Relaxed structures from a DFT study of an interstitial O2 molecule in amorphous In-Ga-Zn oxide (In:Ga:Zn = 2:1:2)

They can include metastable forms and reference structures, such as a clean host or a free molecule. Learned potentials proposed many of the starting structures, and made any amorphous part.

A periodic cell (Ga14In28O93Zn28, net moment 2 μB), relaxed in r2SCAN:
163
Lattice="12.7228 0 0 0 12.7228 0 0 0 12.7228" pbc="T T T"
Zn 5.852 5.697 0.052
O 4.968 9.201 0.158
Zn 8.947 0.871 0.311
O 10.99 4.7 0.312
Zn 1.074 6.788 0.306
Ga 4.772 11.188 0.3
O 5.261 0.618 0.428
In 8.017 3.686 0.404
Ga 1.947 12.633 0.435
O 3.291 3.863 0.515
O 12.576 2.446 0.575
In 8.514 6.999 0.647
O 7.793 9.12 0.586
Ga 1.641 2.864 0.679
Zn 1.473 9.67 0.706
O 2.987 11.142 0.76
O 6.012 3.92 0.861
O 7.981 12.008 0.893
Ga 11.427 12.293 1.134
O 12.472 8.095 1.161
O 11.685 4.987 1.262
O 10.578 10.587 1.33
O 2.565 1.373 1.367
In 4.631 2.437 1.39
O 6.418 6.798 1.55
Ga 8.702 10.481 1.48
O 0.491 12.09 1.458
O 8.809 5.144 1.588
O 7.891 1.971 1.759
O 2.365 6.799 1.751
Zn 3.085 5.08 2.047
In 5.898 8.818 2.019
O 10.454 0.813 2.084
O 5.456 11.023 2.074
In 6.54 0.206 2.159
Zn 11.704 2.388 2.277
O 1.512 3.894 2.361
O 9.671 7.631 2.401
Ga 11.517 7.832 2.692
O 1.774 9.591 2.719
Zn 3.582 10.756 2.918
Zn 1.193 0.05 3.143
Ga 2.592 7.963 3.109
O 5.12 1.565 3.251
O 8.704 10.308 3.326
In 9.8 5.433 3.354
O 4.231 8.782 3.439
In 9.026 1.856 3.539
O 10.523 3.439 3.483
O 4.354 5.006 3.46
In 6.258 5.907 3.495
O 11.692 6.267 3.612
O 0.26 1.706 3.719
O 6.824 8.09 3.803
Zn 10.597 10.84 3.781
O 7.553 0.324 4.004
Ga 1.341 3.199 4.006
Zn 8.713 8.359 3.971
O 11.69 9.144 3.983
O 12.254 11.835 4.017
O 2.798 12.126 4.033
Zn 0.669 10.252 4.156
O 8.019 5.384 4.411
Zn 3.614 1.126 4.532
O 2.084 7.127 4.72
Zn 6.275 1.637 4.988
Zn 0.245 6.139 5.007
Zn 3.476 5.614 5.075
In 7.855 11.31 5.092
O 2.571 2.607 5.225
O 0.369 4.237 5.223
O 5.892 10.649 5.165
In 12.019 0.697 5.349
O 10.14 1.452 5.266
Zn 11.225 3.428 5.415
In 5.518 8.561 5.384
O 7.746 2.713 5.508
O 5.281 6.42 5.494
O 9.468 7.742 5.602
O 9.825 10.743 5.659
In 11.155 8.863 6.045
O 4.929 0.751 6.055
Zn 8.299 4.493 6.12
O 0.793 10.043 6.093
In 4.34 11.364 6.336
O 12.593 7.357 6.492
In 1.873 8.334 6.508
O 10.165 4.49 6.59
O 3.831 9.169 6.642
Zn 8.836 1.652 6.733
O 2.731 5.205 6.837
O 8.069 12.508 6.906
O 12.352 2.253 6.95
In 1.446 3.445 7.01
Zn 8.301 7.349 7.011
O 11.828 12.373 7.097
In 5.569 5.351 7.249
O 6.723 8.56 7.218
O 2.846 12.334 7.305
O 7.596 5.642 7.648
In 0.993 11.56 7.618
O 5.23 3.401 7.705
In 9.954 11.477 7.667
In 4.186 1.451 7.94
O 10.757 9.568 7.945
O 5.374 11.038 8.247
Zn 12.641 6.676 8.297
Ga 6.908 12.096 8.325
O 9.89 1.937 8.351
O 0.07 4.753 8.372
Ga 11.716 1.164 8.51
In 10.755 3.917 8.478
Ga 2.898 6.051 8.489
O 4.605 6.675 8.5
O 1.773 7.545 8.5
O 2.438 2.43 8.567
In 4.969 8.751 8.576
O 6.224 0.977 8.89
Zn 7.72 9.164 8.932
O 9.01 7.673 9.04
O 0.624 0.44 9.126
Zn 6.428 3.04 9.141
O 8.237 11.006 9.059
O 0.558 10.392 9.225
O 10.744 12.41 9.449
O 8.134 3.691 9.535
Ga 10.476 8.755 9.533
In 8.285 5.762 9.835
O 3.783 0.461 9.949
O 2.52 5.033 9.901
O 11.996 7.706 9.902
Zn 4.082 11.276 9.878
O 11.861 2.64 10.005
O 10.359 5.305 9.985
O 3.519 9.426 9.99
Ga 2.054 1.228 10.108
O 6.396 8.544 10.15
Zn 8.925 2.064 10.198
In 0.716 4.081 10.301
In 1.41 8.89 10.255
Zn 9.28 11.792 10.674
In 12.441 11.756 10.656
O 5.4 2.851 10.831
O 10.18 9.997 10.885
O 8.038 0.537 11.056
In 5.841 0.777 11.076
Ga 11.347 6.344 11.098
In 3.856 4.158 11.202
O 1.958 2.733 11.346
O 5.556 11.348 11.345
O 1.455 0.013 11.455
O 4.463 6.13 11.632
O 0.225 5.653 11.662
Zn 3.974 7.965 11.723
Zn 6.576 9.544 11.712
Zn 11.396 2.042 11.834
O 7.69 5.684 11.845
O 0.223 10.123 11.942
O 11.06 0.034 12.098
O 9.485 2.564 12.098
O 10.231 7.376 12.125
O 2.068 8.197 12.084
In 11.199 9.197 12.561

A periodic cell (Ga14In28O93Zn28, net moment 2 μB), relaxed in HSE06:
163
Lattice="12.7228 0 0 0 12.7228 0 0 0 12.7228" pbc="T T T"
Zn 5.924 5.633 0.061
O 4.923 9.17 0.205
Zn 8.954 0.852 0.31
O 11.048 4.663 0.331
Zn 1.019 6.83 0.301
Ga 4.752 11.198 0.314
O 5.276 0.613 0.437
In 8.062 3.656 0.448
Ga 1.934 12.635 0.426
O 3.313 3.814 0.543
O 12.587 2.445 0.589
In 8.516 7.01 0.635
O 7.758 9.115 0.601
Ga 1.648 2.854 0.71
Zn 1.423 9.718 0.722
O 2.975 11.152 0.767
O 6.063 3.863 0.862
O 7.983 12 0.907
Ga 11.419 12.264 1.116
O 11.718 5.027 1.245
O 12.453 8.114 1.175
O 10.562 10.568 1.298
O 2.553 1.355 1.376
In 4.657 2.415 1.391
O 0.482 12.075 1.446
O 8.85 5.159 1.55
Ga 8.694 10.468 1.481
O 6.425 6.793 1.562
O 2.454 6.85 1.659
O 7.921 1.952 1.78
Zn 3.092 5.092 2.029
In 5.912 8.821 2.035
O 10.461 0.775 2.089
O 5.458 11.022 2.068
In 6.553 0.195 2.163
Zn 11.693 2.346 2.283
O 1.524 3.913 2.368
O 9.651 7.642 2.395
Ga 11.485 7.85 2.696
O 1.763 9.579 2.726
Zn 3.577 10.756 2.922
Zn 1.184 0.054 3.125
Ga 2.607 7.965 3.086
O 5.134 1.559 3.246
In 9.789 5.423 3.332
O 8.705 10.314 3.327
O 4.234 8.791 3.428
O 10.505 3.435 3.464
O 4.353 5.058 3.451
In 6.25 5.933 3.511
In 9.032 1.842 3.554
O 11.657 6.284 3.613
O 0.26 1.71 3.727
O 6.808 8.095 3.819
Zn 10.597 10.85 3.804
O 7.559 0.315 4.005
Ga 1.338 3.202 4.003
Zn 8.7 8.363 3.968
O 11.675 9.147 3.999
O 12.264 11.838 4.029
O 2.788 12.137 4.013
Zn 0.668 10.248 4.178
O 8.015 5.372 4.377
Zn 3.619 1.117 4.534
O 2.082 7.131 4.689
Zn 6.284 1.63 4.99
Zn 0.234 6.143 4.991
Zn 3.484 5.633 5.084
In 7.858 11.318 5.099
O 2.566 2.608 5.214
O 0.368 4.24 5.214
O 5.91 10.651 5.189
O 10.175 1.457 5.256
In 12.041 0.692 5.358
Zn 11.227 3.423 5.395
In 5.521 8.566 5.402
O 7.77 2.703 5.494
O 5.291 6.417 5.514
O 9.436 7.743 5.608
O 9.813 10.746 5.662
In 11.124 8.83 6.037
O 4.924 0.76 6.064
Zn 8.312 4.496 6.098
O 0.852 10.049 6.104
In 4.368 11.36 6.371
O 12.598 7.373 6.471
In 1.889 8.33 6.493
O 10.174 4.47 6.588
O 3.842 9.161 6.618
Zn 8.873 1.661 6.73
O 2.715 5.207 6.835
O 12.369 2.249 6.948
O 8.101 12.526 6.902
In 1.45 3.444 6.995
Zn 8.282 7.358 7.037
O 11.855 12.368 7.094
O 6.693 8.546 7.232
In 5.579 5.367 7.271
O 2.864 12.31 7.327
O 7.601 5.625 7.641
In 1.012 11.544 7.638
O 5.226 3.422 7.715
In 9.981 11.472 7.659
In 4.192 1.472 7.939
O 10.73 9.55 7.918
O 5.424 11.062 8.229
Zn 12.649 6.689 8.278
Ga 6.94 12.124 8.315
O 9.916 1.96 8.361
O 0.087 4.76 8.371
Ga 11.732 1.165 8.508
O 2.435 2.434 8.543
In 10.798 3.916 8.461
Ga 2.892 6.035 8.491
O 4.591 6.668 8.505
O 1.778 7.538 8.48
In 4.934 8.743 8.592
O 6.23 0.982 8.901
Zn 7.692 9.182 8.932
O 8.985 7.675 9.049
O 8.259 11.014 9.03
O 0.633 0.439 9.126
Zn 6.397 3.043 9.172
O 0.489 10.387 9.224
O 10.755 12.412 9.434
Ga 10.462 8.754 9.513
O 8.099 3.693 9.566
In 8.3 5.746 9.828
O 3.423 9.58 9.765
Zn 4.084 11.35 9.802
O 3.79 0.521 9.941
O 2.534 5.029 9.914
O 11.97 7.7 9.87
O 11.891 2.651 10.007
O 10.362 5.294 9.958
Ga 2.052 1.248 10.099
O 6.363 8.569 10.129
Zn 8.923 2.08 10.209
In 1.466 8.935 10.206
In 0.722 4.101 10.301
Zn 9.283 11.789 10.648
In 12.444 11.769 10.652
O 5.378 2.83 10.856
O 10.16 9.979 10.87
O 8.035 0.535 11.055
In 5.848 0.767 11.084
Ga 11.338 6.353 11.061
In 3.829 4.108 11.222
O 1.954 2.748 11.347
O 1.456 0.028 11.447
O 5.51 11.346 11.361
O 0.209 5.667 11.644
O 4.454 6.038 11.728
Zn 6.483 9.51 11.715
Zn 11.414 2.039 11.835
O 7.711 5.721 11.829
O 0.199 10.149 11.946
O 11.065 0.032 12.09
O 9.495 2.554 12.11
O 10.251 7.369 12.131
Zn 3.862 7.752 12.142
O 2.021 8.234 12.051
In 11.194 9.196 12.532

A periodic cell (Ga14In28O93Zn28, charge -2), relaxed in r2SCAN:
163
Lattice="12.7228 0 0 0 12.7228 0 0 0 12.7228" pbc="T T T"
O 6.255 3.744 0.167
In 8.286 3.761 0.202
O 4.872 9.017 0.177
Ga 4.536 10.898 0.239
Zn 0.695 6.528 0.277
Ga 1.65 12.402 0.332
In 8.577 7.078 0.448
O 7.664 9.111 0.417
O 2.748 10.972 0.39
O 5.329 0.937 0.464
O 12.417 2.32 0.492
Ga 1.576 2.696 0.578
O 3.269 3.598 0.714
Zn 1.32 9.494 0.765
O 8.01 12.034 0.788
O 12.391 8.089 1.049
Ga 11.134 12.064 1.004
O 9.392 5.211 1.119
O 10.391 10.341 1.07
O 0.192 11.795 1.341
O 2.082 1.108 1.449
O 6.676 6.719 1.435
Ga 8.569 10.428 1.372
O 8.158 2.003 1.573
In 5.042 2.741 1.573
O 1.358 5.449 1.755
O 0.836 4.086 1.949
O 3.544 7.024 1.865
O 5.467 11.039 1.885
In 6.556 0.217 2.003
Zn 11.713 3.212 1.977
In 5.941 8.677 1.971
Zn 3.355 5.101 2.141
O 9.626 7.723 2.293
O 10.493 0.055 2.574
Zn 0.583 0.514 2.64
Ga 11.468 8.106 2.623
O 5.167 4.463 2.715
O 1.666 9.424 2.708
In 9.823 5.63 3.103
Ga 2.795 8.074 3.14
O 8.172 10.221 3.142
O 10.379 3.588 3.248
O 5.006 1.419 3.317
In 9.274 1.668 3.32
In 6.383 5.859 3.429
O 12.71 2.152 3.461
O 11.695 6.484 3.486
Zn 4.439 10.943 3.48
O 4.372 8.966 3.57
O 6.805 7.933 3.797
O 11.611 9.483 3.807
O 7.563 0.454 3.867
O 2.843 4.234 3.867
Zn 8.682 8.484 3.876
Zn 11.012 11.373 3.863
Ga 1.303 3.351 3.995
Zn 1.341 10.675 4.156
O 0.103 12.166 4.197
O 8.17 5.382 4.278
O 3.087 11.751 4.512
Zn 3.432 1.044 4.602
O 2.131 7.189 4.682
Zn 0.27 6.23 4.844
In 7.853 11.391 4.889
Zn 6.177 1.664 4.952
Zn 11.083 3.602 5.137
Zn 3.278 5.568 5.111
O 5.872 10.716 5.071
O 10.302 1.649 5.169
O 0.251 4.329 5.22
O 5.121 6.262 5.278
In 12.395 1.092 5.403
O 1.849 1.999 5.36
In 5.527 8.515 5.362
O 9.853 10.962 5.403
O 9.511 7.908 5.474
O 7.57 2.746 5.644
In 11.268 8.99 5.812
Zn 8.29 4.486 6
O 0.842 10.05 6
O 4.776 0.795 6.101
O 12.61 7.414 6.383
In 4.289 11.362 6.356
O 10.149 4.592 6.462
In 1.894 8.341 6.502
Zn 8.859 1.692 6.577
O 3.862 9.111 6.634
O 8.031 12.548 6.775
O 2.669 5.152 6.938
Zn 8.368 7.377 6.851
O 11.84 12.492 6.95
In 1.365 3.482 7.045
O 12.256 2.414 7.114
In 5.508 5.307 7.106
O 6.704 8.5 7.115
O 7.538 5.696 7.459
In 9.949 11.575 7.457
O 5.07 3.392 7.578
In 0.924 11.502 7.554
O 10.778 9.669 7.706
O 2.901 12.104 7.682
In 4.084 1.463 8.026
Zn 12.658 6.706 8.171
O 5.425 10.977 8.184
Ga 6.886 12.125 8.228
O 9.822 1.969 8.257
In 10.838 3.879 8.261
O 0.081 4.807 8.379
O 4.606 6.603 8.447
Ga 11.693 1.157 8.49
O 1.792 7.506 8.487
O 2.309 2.419 8.623
Ga 2.893 5.989 8.591
In 4.927 8.698 8.577
O 6.066 0.916 8.845
O 9.04 7.729 8.822
Zn 7.71 9.197 8.776
O 8.259 11.028 8.89
O 0.588 0.334 9.038
Zn 6.242 3.03 9.047
O 0.501 10.243 9.123
Ga 10.536 8.786 9.272
O 10.697 12.437 9.325
O 7.891 3.721 9.468
Zn 3.838 11.34 9.547
In 8.189 5.79 9.592
O 10.221 5.237 9.719
O 11.937 7.633 9.761
O 3.434 9.514 9.814
O 11.89 2.569 9.915
Zn 8.799 2.108 9.981
O 6.446 8.519 10.015
O 3.606 0.417 10.111
Ga 1.898 1.188 10.119
O 2.461 5.069 10.064
In 0.661 4.059 10.291
In 1.499 8.849 10.278
O 5.028 2.699 10.517
In 12.308 11.6 10.496
Zn 9.22 11.794 10.515
O 10.338 10.065 10.621
O 7.905 0.53 10.845
Ga 11.162 6.26 10.866
In 5.657 0.747 11.094
O 1.888 2.717 11.386
In 3.79 4.046 11.373
O 5.452 11.318 11.428
O 0.99 0.175 11.47
O 7.765 5.827 11.621
Zn 6.377 9.479 11.599
Zn 11.378 1.901 11.684
O 12.528 5.389 11.683
O 9.518 2.535 11.802
O 4.425 5.966 11.782
O 0.277 10.045 11.806
O 10.17 7.425 11.854
O 10.738 12.688 12.05
O 1.852 7.899 12.141
In 11.213 9.13 12.32
Zn 6.046 5.66 12.623
Zn 3.665 7.469 12.623
Zn 8.765 0.858 12.65

A periodic cell (Ga14In28O93Zn28, charge -2), relaxed in HSE06:
163
Lattice="12.7228 0 0 0 12.7228 0 0 0 12.7228" pbc="T T T"
O 6.335 3.761 0.236
O 4.852 9.016 0.189
In 8.336 3.707 0.292
Zn 0.667 6.546 0.251
Ga 4.521 10.893 0.263
Ga 1.633 12.398 0.328
In 8.565 7.079 0.43
O 7.638 9.104 0.44
O 2.736 10.977 0.392
O 5.382 0.973 0.476
O 12.416 2.288 0.51
Ga 1.576 2.685 0.575
O 3.283 3.569 0.708
Zn 1.305 9.505 0.773
O 8.014 12.026 0.817
Ga 11.117 12.037 0.995
O 9.402 5.224 1.095
O 12.384 8.107 1.053
O 10.367 10.325 1.054
O 0.175 11.788 1.324
O 2.061 1.096 1.444
O 6.676 6.701 1.428
Ga 8.549 10.412 1.391
O 8.216 1.972 1.591
In 5.061 2.758 1.572
O 1.35 5.428 1.694
O 0.849 4.097 1.879
O 3.544 7.033 1.881
O 5.464 11.053 1.886
In 6.563 0.216 2.012
Zn 11.742 3.236 1.984
In 5.908 8.626 1.959
Zn 3.345 5.099 2.121
O 9.617 7.707 2.285
O 10.525 0.037 2.578
Zn 0.523 0.53 2.611
Ga 11.453 8.097 2.621
O 5.148 4.457 2.739
O 1.672 9.433 2.721
In 9.819 5.621 3.078
O 10.371 3.583 3.23
Ga 2.792 8.082 3.152
O 8.195 10.22 3.166
O 5.035 1.431 3.311
In 9.313 1.631 3.323
In 6.377 5.846 3.419
O 12.72 2.171 3.478
O 11.681 6.474 3.481
Zn 4.479 10.928 3.502
O 4.377 8.96 3.575
O 6.778 7.918 3.786
O 11.59 9.454 3.825
O 7.583 0.447 3.866
O 2.806 4.273 3.853
Zn 8.659 8.458 3.861
Zn 11.034 11.355 3.881
Ga 1.312 3.344 4.032
O 8.169 5.375 4.242
Zn 1.377 10.702 4.173
O 0.116 12.18 4.193
O 3.125 11.755 4.522
Zn 3.458 1.038 4.606
O 2.132 7.201 4.694
Zn 0.261 6.234 4.845
Zn 6.197 1.671 4.949
In 7.862 11.395 4.894
Zn 11.088 3.599 5.12
Zn 3.278 5.575 5.119
O 5.891 10.709 5.088
O 10.324 1.645 5.163
O 0.251 4.331 5.231
O 5.13 6.246 5.293
In 12.409 1.087 5.41
O 1.866 2.007 5.367
In 5.524 8.507 5.361
O 9.852 10.968 5.413
O 9.475 7.907 5.479
O 7.571 2.752 5.67
In 11.225 8.963 5.812
Zn 8.296 4.499 5.979
O 0.89 10.072 6.011
O 4.791 0.798 6.108
O 12.604 7.434 6.375
In 4.303 11.362 6.361
O 10.151 4.566 6.459
In 1.892 8.352 6.501
Zn 8.876 1.699 6.579
O 3.866 9.108 6.629
O 8.047 12.555 6.777
O 2.652 5.144 6.938
Zn 8.342 7.39 6.871
O 11.857 12.49 6.95
O 12.274 2.405 7.114
In 1.367 3.476 7.059
In 5.509 5.31 7.121
O 6.677 8.497 7.116
O 7.53 5.691 7.456
In 9.965 11.574 7.454
O 5.05 3.415 7.617
In 0.939 11.505 7.562
O 10.775 9.666 7.694
O 2.911 12.108 7.673
In 4.092 1.459 8.014
In 10.849 3.873 8.249
Zn 12.659 6.707 8.159
O 5.439 10.996 8.171
Ga 6.895 12.146 8.224
O 9.842 1.973 8.267
O 0.077 4.802 8.379
O 4.589 6.604 8.442
Ga 11.703 1.159 8.493
O 1.79 7.509 8.478
O 2.323 2.404 8.608
Ga 2.881 5.985 8.582
In 4.906 8.695 8.566
O 9.017 7.744 8.825
Zn 7.683 9.214 8.779
O 6.058 0.921 8.859
O 8.265 11.039 8.872
O 0.595 0.334 9.036
Zn 6.214 3.034 9.087
O 0.509 10.25 9.125
Ga 10.52 8.789 9.261
O 10.718 12.427 9.317
O 7.876 3.724 9.459
Zn 3.862 11.356 9.529
In 8.197 5.775 9.576
O 10.22 5.235 9.693
O 11.908 7.628 9.734
O 3.424 9.531 9.786
O 11.901 2.568 9.92
Zn 8.795 2.13 9.992
O 2.452 5.052 10.046
O 6.401 8.576 10.007
O 3.614 0.433 10.106
Ga 1.903 1.189 10.111
In 0.645 4.067 10.292
In 1.511 8.868 10.273
In 12.319 11.598 10.486
Zn 9.229 11.796 10.495
O 5.053 2.713 10.596
O 10.329 10.053 10.613
O 7.903 0.529 10.843
Ga 11.143 6.268 10.843
In 5.655 0.749 11.109
O 1.869 2.723 11.381
In 3.752 4.037 11.37
O 0.999 0.163 11.457
O 5.432 11.336 11.459
O 7.743 5.928 11.568
Zn 6.353 9.489 11.613
Zn 11.378 1.899 11.695
O 12.511 5.401 11.655
O 9.519 2.534 11.811
O 4.401 5.928 11.824
O 0.26 10.044 11.794
O 10.187 7.421 11.872
O 1.846 7.91 12.121
O 10.723 12.68 12.052
In 11.205 9.133 12.31
Zn 8.767 0.83 12.638
Zn 6.073 5.639 12.572
Zn 3.648 7.453 12.631
